Calculated properties

When single O atom on free-standing h-BN (monolayer), divacancy (where it lands) is calculated with RPBE-D3(0) on r2SCAN+rVV10 geometries, the size of the largest atomic moment that opposes the main one (in its PAW sphere) is 0.54 μB and the size of the largest atomic moment (in its PAW sphere) is 0.54 μB.